Relaxed structures from a DFT study of P substituting for Si at the coincidence interface of Pnma NiSi(010) with Ta-terminated WC-type TaN(0001)

They can include metastable forms and reference structures, such as a clean host or a free molecule. Learned potentials proposed many of the starting structures, and made any amorphous part.

A periodic cell (N57Ni72PSi71Ta76), relaxed in r2SCAN with the first 58 atoms held:
277
Lattice="5.1101 5.5699 0 -15.3303 11.1397 0 -0.7997 1.3897 23.2833" pbc="T T T"
Ni -5.706 10.782 0.133
Si 3.203 4.311 0.188
Ni 1.537 6.147 0.25
Si -11.714 9.911 0.244
Ni -13.407 11.469 0.21
Si -9.02 13.521 0.212
Ni -1.057 0.913 0.331
Si 0.641 2.353 0.281
Si -1.726 4.547 0.31
Si -9.802 7.371 0.289
Si -7.123 8.72 0.261
Ni -8.191 11.133 0.304
Ni -10.764 12.067 0.304
Ni -5.947 6.6 0.428
Ni -0.877 6.773 0.406
Si -4.217 8.342 0.368
Si -1.801 9.191 0.352
Ni -3.2 11.145 0.428
Ni -3.438 6.082 0.469
Si 0.846 8.458 0.471
N -1.903 2.437 19.924
N 2.139 5.364 19.903
N 0.242 7.666 19.917
N -12.416 11.509 19.925
N -9.488 11.824 19.906
N -6.497 12.125 19.926
N -14.309 13.854 19.919
N -11.359 14.149 19.904
N -8.415 14.457 19.9
N -10.294 16.795 19.917
N -3.801 4.75 19.964
N -0.84 5.051 19.951
N -5.695 7.109 19.98
N -2.747 7.384 19.996
N -10.554 9.184 19.959
N -7.588 9.476 19.951
N -4.634 9.766 19.971
N -1.7 10.045 20.001
N -3.565 12.411 19.983
Ta 1.862 7.042 21.324
Ta -7.904 11.197 21.326
Ta -9.766 13.466 21.331
Ta -0.34 1.745 21.382
Ta 0.819 4.392 21.363
Ta -4.139 6.348 21.449
Ta -1.116 6.737 21.421
Ta -5.986 8.781 21.414
Ta -0.087 9.301 21.376
Ta -4.951 11.445 21.409
Ta -12.706 13.131 21.354
Ta -6.839 13.784 21.362
Ta -11.604 15.769 21.408
Ta -8.736 16.132 21.385
Ta -2.147 4.115 21.474
Ta -7.13 6.185 21.466
Ta -8.928 8.512 21.467
Ta -3.072 9.076 21.471
Ta -10.824 10.837 21.452
Ni -10.795 14.229 1.749
Si -7.123 12.461 1.81
Si -12.501 12.722 1.822
Si -9.949 16.38 1.753
Ni -0.773 3.155 1.948
Ni 1.78 3.726 1.891
Si 0.145 5.352 1.939
Si -9.836 10.755 1.92
Ni -8.21 14.831 1.857
Si 2.621 7.223 1.952
Ni -10.757 8.623 1.972
Ni -3.246 3.906 2.142
Si -4.973 5.391 2.111
Si -7.446 6.96 2.131
Ni -5.743 8.607 2.13
Si -2.35 7.155 2.162
Ni -0.65 8.708 2.225
Ni -8.211 9.209 2.203
Si -4.835 10.792 2.187
Ni -3.18 9.305 2.262
Ni -0.748 0.958 3.45
Si 3.487 4.332 3.449
Ni -13.478 11.416 3.502
Ni -10.891 12.109 3.485
Si -9.195 13.604 3.497
Si 0.942 2.461 3.556
Ni 1.803 5.884 3.628
Si -11.773 9.913 3.567
Ni -8.332 11.419 3.633
Si -1.588 4.419 3.707
Si -9.275 7.987 3.736
Ni -3.305 5.89 3.821
Ni -0.725 6.582 3.763
Si 0.96 8.105 3.792
Si -6.675 9.856 3.811
Ni -5.832 12.067 3.767
Ni -5.858 6.54 3.894
Si -4.2 8.064 3.87
Si -1.585 9.933 3.882
Ni -3.297 11.391 3.871
Ni -10.837 14.224 5.128
Si -9.979 16.412 5.126
Ni 1.95 3.75 5.236
Si 2.841 7.167 5.229
Si -9.997 10.84 5.224
Si -12.511 12.703 5.152
Ni -8.296 14.896 5.208
Ni -0.593 3.1 5.256
Si 0.279 5.279 5.347
Ni -10.882 8.648 5.328
Si -7.457 12.713 5.309
Ni -3.148 3.783 5.435
Ni -8.335 9.298 5.377
Si -4.868 5.267 5.522
Si -7.464 7.12 5.526
Si -2.306 7.151 5.467
Ni -0.615 8.658 5.511
Ni -3.21 9.304 5.539
Si -4.923 10.802 5.492
Ni -5.774 8.631 5.574
Ni -0.67 0.989 6.811
Ni -13.482 11.458 6.826
Si -11.741 15.475 6.84
Si 0.966 2.528 6.945
Ni 1.942 5.901 6.907
Ni -8.468 11.448 6.94
Ni -10.957 12.131 6.875
Si -9.295 13.674 6.878
Si -1.436 4.359 7.035
Si -9.37 8.021 7.048
Si -11.807 9.928 6.959
Ni -3.204 5.832 7.113
Ni -0.611 6.553 7.06
Si 1.07 8.073 7.123
Ni -5.939 12.107 7.093
Ni -5.848 6.519 7.203
Si -4.144 8.029 7.242
Si -6.836 9.904 7.167
Si -1.604 9.884 7.229
Ni -3.324 11.379 7.157
Si -10 16.48 8.447
Ni 2.076 3.784 8.47
Si -12.501 12.687 8.522
Ni -8.318 14.976 8.539
Si 3.021 7.091 8.593
Si -10.028 10.925 8.605
Si -7.643 12.763 8.625
Ni -10.812 14.25 8.576
Ni -0.409 3.267 8.748
Ni -2.995 3.77 8.71
Si 0.535 5.417 8.742
Si -2.195 7.037 8.733
Ni -8.464 9.214 8.688
Si -4.814 5.228 8.806
Si -7.53 7.114 8.833
Ni -5.84 8.638 8.804
Ni -0.501 8.602 8.808
Ni -11.02 8.671 8.781
Si -4.959 10.889 8.757
Ni -3.215 9.297 8.903
Ni -13.63 11.549 10.159
Ni -11.091 12.194 10.347
Ni 2.279 5.632 10.403
Ni -3.249 5.675 10.423
Ni -5.875 6.546 10.428
Si -1.187 4.766 10.505
Si -9.771 7.686 10.498
Si -12.065 9.982 10.511
Ni -6.49 11.981 10.511
Si -12.112 14.59 10.463
Si -9.499 14.73 10.489
Ni -1.782 2.469 10.648
P 0.749 2.513 10.641
Si 4.494 5.967 10.6
Ni 0.107 6.695 10.579
Si -4.242 7.965 10.594
Si -7.32 9.711 10.612
Si -1.468 10.004 10.623
Ni -3.217 11.518 10.573
Si -8.806 12.19 10.641
Si 1.138 8.782 10.663
Ni -9.722 9.963 10.694
Ni -2.038 7.86 10.781
Ni -5.06 9.985 10.76
Ta 0.701 4.379 12.629
Ta -12.735 13.157 12.616
Ta 1.775 6.98 12.697
Ta -13.8 10.515 12.691
Ta -9.752 13.471 12.732
Ta -6.715 13.804 12.659
Ta -11.662 15.815 12.722
Ta -0.396 1.74 12.811
Ta -2.322 4.077 12.761
Ta -7.033 6.115 12.788
Ta -4.113 6.425 12.776
Ta -1.2 6.629 12.779
Ta -8.824 8.511 12.772
Ta -5.968 8.752 12.771
Ta -3.077 9.157 12.756
Ta -0.135 9.323 12.782
Ta -10.809 10.906 12.767
Ta -7.836 11.163 12.781
Ta -4.906 11.484 12.77
N 2.071 5.341 14.149
N -1.97 2.404 14.197
N 1.002 2.717 14.163
N -3.869 4.76 14.237
N -0.891 5.024 14.2
N -8.64 6.833 14.237
N -5.694 7.108 14.246
N -2.775 7.413 14.215
N 0.177 7.659 14.197
N -10.512 9.186 14.179
N -7.541 9.475 14.236
N -4.647 9.775 14.222
N -1.701 10.049 14.246
N -12.433 11.507 14.157
N -9.443 11.816 14.213
N -6.481 12.13 14.203
N -11.375 14.14 14.15
N -8.365 14.452 14.162
N -10.284 16.777 14.191
Ta -0.34 1.731 15.623
Ta -2.233 4.069 15.635
Ta 0.734 4.365 15.586
Ta -1.157 6.707 15.64
Ta 1.803 7.002 15.607
Ta -8.925 8.496 15.644
Ta -10.815 10.837 15.619
Ta -7.847 11.139 15.636
Ta -4.894 11.429 15.649
Ta -12.71 13.17 15.58
Ta -9.74 13.475 15.605
Ta -6.772 13.778 15.601
Ta -11.637 15.802 15.599
Ta -8.669 16.107 15.597
Ta -7.057 6.142 15.671
Ta -4.106 6.424 15.66
Ta -5.975 8.784 15.659
Ta -3.031 9.068 15.658
Ta -0.08 9.348 15.651
N 2.088 5.345 17.039
N -12.431 11.515 17.043
N -14.312 13.858 17.041
N -11.359 14.149 17.034
N -8.391 14.454 17.041
N -10.279 16.782 17.047
N -1.946 2.42 17.061
N -3.831 4.759 17.094
N -0.871 5.05 17.071
N -5.706 7.113 17.11
N -2.757 7.403 17.103
N 0.202 7.691 17.075
N -10.544 9.18 17.066
N -7.583 9.47 17.087
N -4.627 9.759 17.1
N -1.679 10.042 17.11
N -9.47 11.813 17.057
N -6.504 12.118 17.069
N -3.549 12.404 17.101
Ta -0.329 1.742 18.495
Ta -2.209 4.081 18.532
Ta 0.751 4.375 18.494
Ta -1.139 6.713 18.53
Ta 1.828 7.013 18.488
Ta -8.935 8.497 18.54
Ta -5.978 8.779 18.544
Ta -0.063 9.352 18.532
Ta -10.823 10.834 18.514
Ta -7.861 11.132 18.502
Ta -4.901 11.425 18.535
Ta -12.705 13.175 18.481
Ta -9.749 13.475 18.478
Ta -6.785 13.776 18.503
Ta -11.628 15.812 18.489
Ta -8.669 16.11 18.493
Ta -7.056 6.138 18.562
Ta -4.097 6.422 18.555
Ta -3.021 9.064 18.561

A periodic cell (N57Ni72PSi71Ta76), relaxed in r2SCAN with the first 58 atoms held:
277
Lattice="5.1101 5.5699 0 -15.3303 11.1397 0 -0.7997 1.3897 23.2833" pbc="T T T"
Ni -5.706 10.782 0.133
Si 3.203 4.311 0.188
Ni 1.537 6.147 0.25
Si -11.714 9.911 0.244
Ni -13.407 11.469 0.21
Si -9.02 13.521 0.212
Ni -1.057 0.913 0.331
Si 0.641 2.353 0.281
Si -1.726 4.547 0.31
Si -9.802 7.371 0.289
Si -7.123 8.72 0.261
Ni -8.191 11.133 0.304
Ni -10.764 12.067 0.304
Ni -5.947 6.6 0.428
Ni -0.877 6.773 0.406
Si -4.217 8.342 0.368
Si -1.801 9.191 0.352
Ni -3.2 11.145 0.428
Ni -3.438 6.082 0.469
Si 0.846 8.458 0.471
N -1.903 2.437 19.924
N 2.139 5.364 19.903
N 0.242 7.666 19.917
N -12.416 11.509 19.925
N -9.488 11.824 19.906
N -6.497 12.125 19.926
N -14.309 13.854 19.919
N -11.359 14.149 19.904
N -8.415 14.457 19.9
N -10.294 16.795 19.917
N -3.801 4.75 19.964
N -0.84 5.051 19.951
N -5.695 7.109 19.98
N -2.747 7.384 19.996
N -10.554 9.184 19.959
N -7.588 9.476 19.951
N -4.634 9.766 19.971
N -1.7 10.045 20.001
N -3.565 12.411 19.983
Ta 1.862 7.042 21.324
Ta -7.904 11.197 21.326
Ta -9.766 13.466 21.331
Ta -0.34 1.745 21.382
Ta 0.819 4.392 21.363
Ta -4.139 6.348 21.449
Ta -1.116 6.737 21.421
Ta -5.986 8.781 21.414
Ta -0.087 9.301 21.376
Ta -4.951 11.445 21.409
Ta -12.706 13.131 21.354
Ta -6.839 13.784 21.362
Ta -11.604 15.769 21.408
Ta -8.736 16.132 21.385
Ta -2.147 4.115 21.474
Ta -7.13 6.185 21.466
Ta -8.928 8.512 21.467
Ta -3.072 9.076 21.471
Ta -10.824 10.837 21.452
Si -7.128 12.457 1.811
Si -12.502 12.707 1.832
Ni -10.8 14.22 1.752
Si -9.953 16.372 1.754
Ni -0.777 3.146 1.948
Ni 1.778 3.713 1.895
Si 0.142 5.342 1.932
Si -9.847 10.752 1.921
Ni -8.215 14.822 1.865
Si 2.619 7.215 1.952
Ni -10.765 8.62 1.976
Ni -3.252 3.899 2.144
Si -4.98 5.385 2.107
Si -7.455 6.955 2.13
Ni -5.753 8.603 2.132
Si -2.357 7.155 2.16
Ni -0.656 8.702 2.225
Ni -8.226 9.199 2.199
Si -4.847 10.789 2.19
Ni -3.189 9.304 2.26
Si 3.482 4.317 3.449
Ni -0.76 0.939 3.457
Si 0.93 2.439 3.549
Ni -13.49 11.395 3.512
Ni -10.901 12.093 3.505
Si -9.211 13.595 3.506
Ni 1.795 5.867 3.618
Si -11.784 9.895 3.581
Ni -8.346 11.408 3.627
Si -1.596 4.412 3.703
Si -9.29 7.984 3.743
Ni -3.315 5.885 3.812
Ni -0.735 6.571 3.755
Si 0.954 8.083 3.781
Si -6.692 9.848 3.811
Ni -5.847 12.058 3.774
Ni -5.869 6.537 3.888
Si -4.208 8.059 3.866
Si -1.598 9.932 3.875
Ni -3.311 11.388 3.873
Ni -10.866 14.205 5.142
Si -10.004 16.387 5.138
Ni -0.612 3.078 5.244
Ni 1.933 3.729 5.218
Si 2.822 7.138 5.239
Si -9.995 10.832 5.247
Si -12.534 12.681 5.164
Ni -8.317 14.87 5.23
Si 0.273 5.267 5.337
Ni -10.899 8.626 5.339
Si -7.478 12.68 5.322
Ni -3.167 3.765 5.418
Ni -8.347 9.289 5.394
Si -4.881 5.257 5.511
Si -7.47 7.106 5.529
Si -2.318 7.145 5.458
Ni -0.626 8.65 5.492
Ni -3.222 9.299 5.538
Si -4.941 10.798 5.501
Ni -5.785 8.621 5.568
Ni -0.691 0.961 6.819
Ni -13.505 11.429 6.839
Si 0.947 2.509 6.93
Ni 1.92 5.863 6.931
Ni -10.986 12.105 6.897
Si -9.345 13.646 6.873
Si -11.793 15.427 6.878
Si -1.479 4.371 6.983
Ni -0.63 6.547 7.044
Si -9.383 7.99 7.049
Si -11.824 9.91 6.954
Ni -8.478 11.437 7.013
Ni -3.228 5.827 7.104
Si 1.054 8.054 7.109
Ni -5.968 12.082 7.123
Ni -5.848 6.503 7.202
Si -4.152 8.021 7.238
Si -6.844 9.866 7.178
Si -1.599 9.865 7.222
Ni -3.323 11.359 7.158
Si -10.014 16.433 8.445
Ni -8.344 14.897 8.527
Ni 1.99 3.714 8.566
Si 3.003 7.071 8.599
Si -10.1 10.838 8.6
Si -12.558 12.654 8.56
Ni -10.851 14.207 8.599
Ni -0.494 3.251 8.66
Ni -3.012 3.75 8.695
Si 0.494 5.402 8.739
Si -2.2 7.016 8.733
Ni -8.481 9.183 8.692
Si -4.939 10.84 8.746
P -7.662 12.75 8.654
Si -4.812 5.216 8.812
Si -7.53 7.09 8.836
Ni -11.059 8.614 8.789
Ni -5.84 8.612 8.816
Ni -0.503 8.583 8.807
Ni -3.205 9.272 8.899
Ni -13.653 11.472 10.168
Ni -11.094 12.146 10.344
Ni -3.223 5.644 10.428
Ni 2.277 5.617 10.412
Ni -5.869 6.528 10.434
Si 0.852 2.577 10.469
Si -1.137 4.723 10.516
Si -9.745 7.675 10.502
Si -12.046 9.949 10.535
Ni -6.482 11.978 10.478
Si -12.093 14.576 10.496
Si -9.509 14.755 10.497
Ni -1.747 2.473 10.642
Si 4.494 6.01 10.586
Ni 0.114 6.683 10.587
Si -4.242 7.954 10.595
Si -7.318 9.702 10.611
Si -1.462 9.985 10.618
Ni -3.211 11.486 10.571
Si -8.81 12.196 10.635
Si 1.152 8.767 10.663
Ni -9.696 9.969 10.693
Ni -2.04 7.844 10.78
Ni -5.062 9.977 10.761
Ta 0.722 4.402 12.648
Ta -12.728 13.172 12.63
Ta 1.795 6.991 12.699
Ta -13.793 10.527 12.695
Ta -9.744 13.478 12.726
Ta -6.712 13.804 12.658
Ta -11.647 15.831 12.73
Ta -0.351 1.762 12.787
Ta -2.306 4.082 12.762
Ta -7.029 6.116 12.785
Ta -4.102 6.427 12.777
Ta -1.193 6.634 12.781
Ta -8.822 8.518 12.775
Ta -5.966 8.753 12.771
Ta -3.071 9.159 12.753
Ta -0.123 9.329 12.777
Ta -10.802 10.907 12.77
Ta -7.833 11.169 12.776
Ta -4.903 11.486 12.765
N -1.947 2.41 14.192
N 1.022 2.729 14.169
N -3.857 4.762 14.235
N -0.88 5.032 14.204
N 2.089 5.354 14.157
N -8.637 6.835 14.234
N -5.688 7.109 14.244
N -2.767 7.416 14.216
N 0.187 7.667 14.197
N -10.508 9.189 14.179
N -7.537 9.478 14.235
N -4.642 9.777 14.219
N -1.694 10.051 14.243
N -12.424 11.511 14.163
N -9.435 11.819 14.212
N -6.476 12.13 14.203
N -11.363 14.15 14.155
N -8.36 14.458 14.161
N -10.271 16.791 14.186
Ta -0.329 1.739 15.617
Ta -2.223 4.074 15.635
Ta 0.744 4.373 15.591
Ta -1.149 6.712 15.641
Ta 1.814 7.009 15.607
Ta -8.921 8.497 15.644
Ta -0.072 9.351 15.649
Ta -10.809 10.839 15.621
Ta -7.843 11.141 15.635
Ta -4.89 11.43 15.647
Ta -12.7 13.177 15.585
Ta -9.734 13.479 15.604
Ta -6.768 13.78 15.601
Ta -11.627 15.81 15.601
Ta -8.661 16.112 15.599
Ta -7.052 6.143 15.669
Ta -4.101 6.427 15.66
Ta -5.97 8.785 15.658
Ta -3.026 9.07 15.656
N 2.095 5.35 17.041
N -12.425 11.518 17.045
N -14.306 13.862 17.043
N -11.352 14.154 17.036
N -8.387 14.456 17.042
N -10.273 16.788 17.047
N -1.938 2.424 17.06
N -3.826 4.762 17.094
N -0.865 5.055 17.072
N -5.702 7.115 17.109
N -2.753 7.405 17.102
N 0.207 7.695 17.075
N -10.54 9.181 17.066
N -7.579 9.471 17.086
N -4.623 9.76 17.099
N -1.675 10.044 17.109
N -9.465 11.815 17.057
N -6.5 12.119 17.068
N -3.546 12.405 17.1
Ta -0.326 1.744 18.495
Ta -2.207 4.083 18.532
Ta 0.754 4.378 18.495
Ta -1.136 6.715 18.53
Ta 1.831 7.015 18.488
Ta -8.933 8.497 18.54
Ta -5.976 8.78 18.543
Ta -0.06 9.353 18.531
Ta -10.821 10.835 18.515
Ta -7.859 11.133 18.501
Ta -4.899 11.426 18.534
Ta -12.702 13.177 18.482
Ta -9.746 13.477 18.478
Ta -6.782 13.777 18.502
Ta -11.625 15.815 18.49
Ta -8.666 16.111 18.493
Ta -7.054 6.139 18.561
Ta -4.094 6.423 18.555
Ta -3.019 9.065 18.56

A periodic cell (N57Ni72PSi71Ta76), relaxed in r2SCAN with the first 58 atoms held:
277
Lattice="5.1101 5.5699 0 -15.3303 11.1397 0 -0.7997 1.3897 23.2833" pbc="T T T"
Ni -5.706 10.782 0.133
Si 3.203 4.311 0.188
Ni 1.537 6.147 0.25
Si -11.714 9.911 0.244
Ni -13.407 11.469 0.21
Si -9.02 13.521 0.212
Ni -1.057 0.913 0.331
Si 0.641 2.353 0.281
Si -1.726 4.547 0.31
Si -9.802 7.371 0.289
Si -7.123 8.72 0.261
Ni -8.191 11.133 0.304
Ni -10.764 12.067 0.304
Ni -5.947 6.6 0.428
Ni -0.877 6.773 0.406
Si -4.217 8.342 0.368
Si -1.801 9.191 0.352
Ni -3.2 11.145 0.428
Ni -3.438 6.082 0.469
Si 0.846 8.458 0.471
N -1.903 2.437 19.924
N 2.139 5.364 19.903
N 0.242 7.666 19.917
N -12.416 11.509 19.925
N -9.488 11.824 19.906
N -6.497 12.125 19.926
N -14.309 13.854 19.919
N -11.359 14.149 19.904
N -8.415 14.457 19.9
N -10.294 16.795 19.917
N -3.801 4.75 19.964
N -0.84 5.051 19.951
N -5.695 7.109 19.98
N -2.747 7.384 19.996
N -10.554 9.184 19.959
N -7.588 9.476 19.951
N -4.634 9.766 19.971
N -1.7 10.045 20.001
N -3.565 12.411 19.983
Ta 1.862 7.042 21.324
Ta -7.904 11.197 21.326
Ta -9.766 13.466 21.331
Ta -0.34 1.745 21.382
Ta 0.819 4.392 21.363
Ta -4.139 6.348 21.449
Ta -1.116 6.737 21.421
Ta -5.986 8.781 21.414
Ta -0.087 9.301 21.376
Ta -4.951 11.445 21.409
Ta -12.706 13.131 21.354
Ta -6.839 13.784 21.362
Ta -11.604 15.769 21.408
Ta -8.736 16.132 21.385
Ta -2.147 4.115 21.474
Ta -7.13 6.185 21.466
Ta -8.928 8.512 21.467
Ta -3.072 9.076 21.471
Ta -10.824 10.837 21.452
Ni -10.8 14.222 1.749
Si -7.132 12.457 1.815
Si -12.503 12.711 1.83
Si -9.953 16.374 1.754
Ni -0.776 3.149 1.949
Ni 1.779 3.717 1.895
Si 0.143 5.345 1.934
Si -9.844 10.752 1.922
Ni -8.217 14.823 1.865
Si 2.62 7.217 1.952
Ni -10.765 8.619 1.975
Ni -3.249 3.9 2.144
Si -4.977 5.386 2.107
Si -7.451 6.957 2.13
Ni -5.749 8.604 2.131
Si -2.353 7.155 2.16
Ni -0.653 8.703 2.225
Ni -8.221 9.203 2.2
Si -4.843 10.79 2.189
Ni -3.185 9.304 2.26
Ni -0.758 0.944 3.457
Si 3.487 4.319 3.452
Ni -13.49 11.401 3.51
Ni -10.902 12.096 3.499
Si -9.212 13.594 3.503
Si 0.932 2.444 3.551
Ni 1.798 5.872 3.62
Si -11.784 9.9 3.575
Ni -8.344 11.409 3.633
Si -1.593 4.414 3.705
Si -9.282 7.982 3.738
Ni -3.31 5.886 3.814
Ni -0.731 6.574 3.758
Si 0.956 8.088 3.785
Si -6.687 9.85 3.811
Ni -5.843 12.06 3.772
Ni -5.862 6.539 3.888
Si -4.203 8.061 3.866
Si -1.59 9.932 3.876
Ni -3.303 11.387 3.868
Ni -10.857 14.209 5.149
Si -10.001 16.392 5.137
Ni -0.607 3.085 5.249
Ni 1.939 3.736 5.219
Si 2.826 7.143 5.241
Si -10.006 10.825 5.234
Si -12.529 12.689 5.16
Ni -8.317 14.873 5.215
Si 0.278 5.273 5.341
Ni -10.896 8.627 5.327
Si -7.475 12.687 5.325
Ni -3.163 3.77 5.423
Ni -8.344 9.289 5.387
Si -4.876 5.262 5.515
Si -7.465 7.111 5.525
Si -2.311 7.147 5.461
Ni -0.621 8.655 5.5
Ni -3.212 9.3 5.536
Si -4.926 10.797 5.49
Ni -5.778 8.624 5.567
Ni -0.686 0.973 6.819
Ni -13.498 11.436 6.828
Si 0.96 2.515 6.932
Ni 1.927 5.867 6.936
Ni -10.984 12.103 6.885
Si -9.323 13.645 6.885
Si -11.784 15.433 6.882
Si -1.472 4.378 6.989
Si -9.378 8.002 7.05
Si -11.833 9.892 6.952
Ni -8.487 11.428 6.982
Ni -3.222 5.835 7.111
Ni -0.623 6.553 7.051
Si 1.061 8.06 7.115
Ni -5.948 12.094 7.093
Ni -5.844 6.511 7.203
Si -4.145 8.03 7.238
Si -6.828 9.897 7.162
Si -1.599 9.874 7.228
Ni -3.32 11.368 7.154
Si -10.005 16.455 8.442
Ni -8.333 14.934 8.531
Ni 2.004 3.713 8.576
Si 3.01 7.075 8.603
Si -10.085 10.827 8.571
Si -12.542 12.653 8.554
Ni -10.834 14.217 8.601
Ni -0.484 3.254 8.664
Ni -3.006 3.758 8.701
Si 0.504 5.402 8.744
Si -2.197 7.035 8.733
Ni -8.452 9.212 8.668
Si -7.693 12.732 8.656
Si -4.809 5.229 8.819
Si -7.531 7.104 8.826
Ni -11.039 8.616 8.788
Ni -5.836 8.626 8.802
Ni -0.496 8.596 8.811
Si -4.956 10.881 8.752
Ni -3.213 9.293 8.904
Ni -13.631 11.487 10.177
Ni -11.075 12.116 10.334
Ni 2.29 5.611 10.419
Ni -3.214 5.66 10.427
Ni -5.873 6.552 10.434
Si 0.868 2.584 10.472
Si -1.136 4.725 10.516
Si -9.808 7.676 10.521
Si -12.034 9.927 10.523
Ni -6.534 11.966 10.519
Si -12.06 14.565 10.503
Si -9.469 14.788 10.484
Ni -1.744 2.472 10.645
Si 4.509 6.011 10.594
Ni 0.122 6.686 10.586
Si -4.231 7.963 10.594
Si -7.29 9.61 10.604
Si -1.471 10.009 10.621
Ni -3.22 11.53 10.58
Si 1.156 8.774 10.665
Ni -9.66 9.984 10.69
P -8.843 12.194 10.707
Ni -2.028 7.861 10.779
Ni -5.058 9.989 10.757
Ta -12.73 13.174 12.631
Ta 0.72 4.404 12.65
Ta 1.793 6.993 12.701
Ta -13.802 10.526 12.695
Ta -9.749 13.487 12.707
Ta -6.715 13.811 12.675
Ta -11.653 15.838 12.737
Ta -0.354 1.766 12.792
Ta -2.308 4.084 12.762
Ta -7.027 6.115 12.789
Ta -4.102 6.427 12.776
Ta -1.193 6.636 12.779
Ta -8.813 8.502 12.767
Ta -5.962 8.747 12.774
Ta -3.072 9.16 12.756
Ta -0.126 9.329 12.778
Ta -10.821 10.895 12.769
Ta -7.845 11.167 12.756
Ta -4.911 11.482 12.772
N -1.949 2.412 14.194
N 1.021 2.73 14.171
N -3.858 4.762 14.236
N -0.882 5.034 14.204
N 2.087 5.356 14.16
N -8.639 6.831 14.236
N -5.688 7.107 14.247
N -2.769 7.416 14.216
N 0.186 7.668 14.198
N -10.511 9.186 14.181
N -7.54 9.476 14.23
N -4.642 9.776 14.224
N -1.695 10.051 14.246
N -12.427 11.51 14.163
N -9.441 11.821 14.201
N -6.483 12.126 14.203
N -11.367 14.151 14.153
N -8.367 14.457 14.163
N -10.274 16.793 14.189
Ta -0.33 1.74 15.619
Ta -2.224 4.075 15.636
Ta 0.743 4.374 15.592
Ta -1.15 6.713 15.641
Ta 1.813 7.01 15.608
Ta -8.924 8.496 15.642
Ta -0.073 9.351 15.65
Ta -10.811 10.839 15.618
Ta -7.845 11.139 15.629
Ta -4.893 11.428 15.649
Ta -12.702 13.176 15.585
Ta -9.736 13.478 15.6
Ta -6.771 13.778 15.603
Ta -11.628 15.81 15.603
Ta -8.664 16.112 15.6
Ta -7.054 6.142 15.671
Ta -4.102 6.426 15.66
Ta -5.973 8.784 15.659
Ta -3.028 9.069 15.658
N 2.094 5.351 17.042
N -12.426 11.518 17.045
N -14.307 13.863 17.043
N -11.353 14.153 17.035
N -8.389 14.455 17.041
N -10.274 16.788 17.049
N -1.939 2.424 17.061
N -3.827 4.762 17.094
N -0.866 5.055 17.073
N -5.704 7.115 17.11
N -2.754 7.405 17.103
N 0.206 7.695 17.076
N -10.542 9.18 17.066
N -7.582 9.471 17.084
N -4.625 9.759 17.1
N -1.676 10.044 17.11
N -9.467 11.815 17.054
N -6.504 12.117 17.067
N -3.548 12.405 17.101
Ta -0.326 1.745 18.495
Ta -2.207 4.083 18.532
Ta 0.753 4.378 18.495
Ta -1.137 6.715 18.53
Ta 1.83 7.015 18.489
Ta -8.934 8.497 18.54
Ta -5.977 8.78 18.543
Ta -0.061 9.353 18.532
Ta -10.822 10.834 18.514
Ta -7.86 11.133 18.5
Ta -4.9 11.425 18.535
Ta -12.703 13.177 18.482
Ta -9.747 13.476 18.477
Ta -6.784 13.777 18.502
Ta -11.625 15.815 18.491
Ta -8.667 16.111 18.493
Ta -7.055 6.139 18.562
Ta -4.095 6.423 18.555
Ta -3.02 9.065 18.561
